Within scalar-relativistic r2SCAN, an isolated Tc⁰–Cs⁰ atom pair (lowest electronic state found, spin-unrestricted) is found to have an expectation value of S² (0.35 Å apart) of 2.01, an expectation value of S² (0.4 Å apart) of 2.01, an expectation value of S² (0.45 Å apart) of 2.01, an expectation value of S² (0.5 Å apart) of 1.00, an expectation value of S² (0.6 Å apart) of 2.00 and an expectation value of S² (0.7 Å apart) of 6.06.

an isolated pair of neutral Co and Zr atoms (lowest electronic state found, spin-unrestricted) was studied in scalar-relativistic r2SCAN, where its expectation value of S² (0.6 Å apart) equals 3.76, its expectation value of S² (0.7 Å apart) equals 0.80, its expectation value of S² (0.8 Å apart) equals 0.79, its expectation value of S² (0.9 Å apart) equals 0.81, its expectation value of S² (1 Å apart) equals 0.87 and its expectation value of S² (1.1 Å apart) equals 0.96.

an isolated B⁰–S⁰ atom pair (lowest electronic state found, spin-unrestricted) was studied in scalar-relativistic r2SCAN, where its expectation value of S² (0.7 Å apart) equals 0.75, its expectation value of S² (0.8 Å apart) equals 0.75, its expectation value of S² (0.9 Å apart) equals 0.75, its expectation value of S² (1 Å apart) equals 0.76, its expectation value of S² (1.1 Å apart) equals 0.76 and its expectation value of S² (1.2 Å apart) equals 0.76.

an isolated pair of neutral B and P atoms (lowest electronic state found, spin-unrestricted) was studied in scalar-relativistic r2SCAN, where its expectation value of S² (0.07 Å apart) equals 2.00, its expectation value of S² (0.1 Å apart) equals 2.00, its expectation value of S² (0.125 Å apart) equals 2.00, its expectation value of S² (0.15 Å apart) equals 0.36, its expectation value of S² (0.2 Å apart) equals 0.00 and its expectation value of S² (0.25 Å apart) equals 0.00.

Within scalar-relativistic r2SCAN, an isolated C⁰–N⁰ atom pair (lowest electronic state found, spin-unrestricted) is found to have an expectation value of S² (0.05 Å apart) of 0.77, an expectation value of S² (0.07 Å apart) of 0.78, an expectation value of S² (0.1 Å apart) of 0.76, an expectation value of S² (0.125 Å apart) of 0.75, an expectation value of S² (0.15 Å apart) of 0.75 and an expectation value of S² (0.2 Å apart) of 0.75.

Within scalar-relativistic r2SCAN, an isolated N⁰–Cd⁰ atom pair (lowest electronic state found, spin-unrestricted) is found to have an expectation value of S² (0.15 Å apart) of 0.76, an expectation value of S² (0.2 Å apart) of 0.76, an expectation value of S² (0.25 Å apart) of 0.76, an expectation value of S² (0.3 Å apart) of 0.76, an expectation value of S² (0.35 Å apart) of 0.75 and an expectation value of S² (0.4 Å apart) of 0.76.

an isolated Sn⁰–I⁰ atom pair (lowest electronic state found, spin-unrestricted) was studied in scalar-relativistic r2SCAN, where its expectation value of S² (2.4 Å apart) equals 0.76.

Within scalar-relativistic r2SCAN, an isolated pair of neutral Al and Br atoms (lowest electronic state found, spin-unrestricted) is found to have an expectation value of S² (1.8 Å apart) of 0.00 and an expectation value of S² (2 Å apart) of 0.00.

an isolated pair of neutral Se and Ta atoms (lowest electronic state found, spin-unrestricted) was studied in scalar-relativistic r2SCAN, where its expectation value of S² (1.4 Å apart) equals 3.76, its expectation value of S² (1.5 Å apart) equals 1.38, its expectation value of S² (1.6 Å apart) equals 1.31, its expectation value of S² (1.8 Å apart) equals 1.30 and its expectation value of S² (2 Å apart) equals 1.35.

an isolated Cl⁰–Lu⁰ atom pair (lowest electronic state found, spin-unrestricted) was studied in scalar-relativistic r2SCAN, where its expectation value of S² (1.3 Å apart) equals 0.00, its expectation value of S² (1.4 Å apart) equals 0.00, its expectation value of S² (1.5 Å apart) equals 0.00, its expectation value of S² (1.6 Å apart) equals 0.00, its expectation value of S² (1.8 Å apart) equals 0.00 and its expectation value of S² (2 Å apart) equals 0.00.

an isolated Ta⁰–Bi⁰ atom pair (lowest electronic state found, spin-unrestricted) was studied in scalar-relativistic r2SCAN, where its expectation value of S² (1 Å apart) equals 0.00, its expectation value of S² (1.1 Å apart) equals 0.00, its expectation value of S² (1.2 Å apart) equals 2.01, its expectation value of S² (1.3 Å apart) equals 2.01, its expectation value of S² (1.4 Å apart) equals 2.19 and its expectation value of S² (1.5 Å apart) equals 2.34.

Within scalar-relativistic r2SCAN, an isolated Ni⁰–Ta⁰ atom pair (lowest electronic state found, spin-unrestricted) is found to have an expectation value of S² (1.4 Å apart) of 3.77, an expectation value of S² (1.5 Å apart) of 3.78, an expectation value of S² (1.6 Å apart) of 3.78, an expectation value of S² (1.8 Å apart) of 3.79 and an expectation value of S² (2 Å apart) of 3.80.